When Ba4CuZn (space group P4/mmm) is calculated with PET-OMat-S (machine-learned potential), the G_H is 8.83 GPa, the Young's modulus E in the Hill approximation is 21.98 GPa, the elastic modulus C11 is 32.78 GPa, the elastic modulus C12 is 7.85 GPa, the elastic modulus C13 is 6.18 GPa and the elastic modulus C33 is 24.88 GPa.

When Zr3V3C2N4 (space group P3m1, no. 156) is calculated with MACE-MPA-0 (machine-learned potential), the formation energy from the elements is -1.06 eV/atom.